{"formula": "a-HfO2 slab with 6.7 surface OH per nm²", "case": "reaction O-H* + Si2H6 → O-SiH2(SiH3)* + H2, A = 1.19 nm² per cell", "xc": "ωB97M-V//r²SCAN+rVV10", "remark": "not checked against measurements; one patch of a glass that a learned potential made", "energy of the adsorbed products relative to the separated reactants [eV]": -0.57, "energy of the separated products relative to the separated reactants [eV]": -0.44, "gaseous product desorption energy [eV]": 0.13}
{"formula": "H/O/TiN(111) with a full O layer on the next-layer N sites and an H:O ratio of 1:3, H sitting on O", "case": "reaction Ru(C6H6)(chd) → C12H13Ru* + H* (by C-H scission; Ru(C6H6)(chd) = (benzene)(1,3-cyclohexadiene)ruthenium), A = 0.93 nm² per cell", "xc": "rev-vdW-DF2//r²SCAN+rVV10", "remark": "not checked against measurements; other bonds change too", "energy of the adsorbed products relative to the separated reactants [eV]": 1.07}
{"formula": "bare W(110) surface", "case": "reaction HfCl4 → HfCl3* + Cl* at a full inhibitor layer of acetone (bound by acetone → C3H5O* + ½ H2; 4.7 per nm²), less one molecule per cell,, A = 1.48 nm² per cell", "xc": "rev-vdW-DF2//r²SCAN+rVV10", "remark": "not checked against measurements", "energy of the adsorbed products relative to the separated reactants [eV]": -0.58}
{"formula": "amorphous Si3N4 with 4.3 NH2 and 4.3 NH per nm²", "case": "reaction N-H* + Hf(NMe2)4 → N-Hf(NMe2)3* + HNMe2 (Hf(NMe2)4 = tetrakis(dimethylamido)hafnium) at a full inhibitor layer of benzoic acid (bound by PhCOOH + NH2* → C7H5O2* + NH3; 4.3 per nm²), less one molecule per cell,, 1.16 nm² cell", "xc": "ωB97M-V//r²SCAN+rVV10", "remark": "not checked against measurements; its edge-sharing tetrahedra may be unusually reactive; one patch of a glass that a learned potential made; the slab has a lower form", "energy of the adsorbed products relative to the separated reactants [eV]": 1.78, "energy of the separated products relative to the separated reactants [eV]": 0.43}
{"formula": "a-SiO2 slab with 4.1 surface OH per nm²", "case": "reaction [C2H3O2]* + CoCp(CO)2 → [C2H3O2]Co(C5H5)(CO)* + CO (CoCp(CO)2 = dicarbonyl(cyclopentadienyl)cobalt) at a full inhibitor layer of acetic acid (bound by AcOH + OH* → C2H3O2* + H2O; 3.4 per nm²), A = 1.45 nm² per cell", "xc": "optB88-vdW//r²SCAN+rVV10", "remark": "not checked against measurements; one patch of a glass that a learned potential made; the slab has a lower form", "energy of the adsorbed products relative to the separated reactants [eV]": 1.00, "energy of the separated products relative to the separated reactants [eV]": 1.38}
{"formula": "bare Mo(110) surface", "case": "reaction MoO2Cl2 → MoO2Cl2* (between the inhibitors) at a full inhibitor layer of CF3C2H4SH (bound by CF3C2H4SH → C3H4SF3* + ½ H2; 5.9 per nm²), less one molecule per cell,, A = 1.54 nm² per cell", "xc": "r²SCAN+rVV10", "remark": "not checked against measurements; the reference layer relaxed to a lower form", "energy of the adsorbed products relative to the separated reactants [eV]": -2.92}
{"formula": "AlN(0001) with its topmost Al atoms 75% NH2-capped and 25% NH3-capped, following MoO2Br2 chemisorption via N-H* + MoO2Br2 → N-MoO2Br* + HBr", "case": "reaction MoO2Br* + H2 → MoHO2* + HBr, A = 1.00 nm² per cell", "xc": "r²SCAN+rVV10", "remark": "not checked against measurements; the polar slab has an unscreened field; the precursor's own reaction is doubtful", "energy of the separated products relative to the separated reactants [eV]": 1.53}
{"formula": "bare cubic TaN(100), distorted", "case": "reaction Ru(EtCp)2 → C14H17Ru* + H* (by C-H scission, with the H going to the surface's N; Ru(EtCp)2 = bis(ethylcyclopentadienyl)ruthenium), 1.54 nm² cell", "xc": "RPBE//r²SCAN+rVV10", "remark": "not checked against measurements; a structure isn't fully relaxed; its electronic state is in doubt; the ideal slab's distortion is peculiar to this cell", "energy of the adsorbed products relative to the separated reactants [eV]": 2.14}